Simulation summary

[GGA-PBEsol] AlB2InN4 (space group P3m1): elastic constant C13 = 110.1 GPa, elastic constant C33 = 610.6 GPa, elastic constant C44 = 83.56 GPa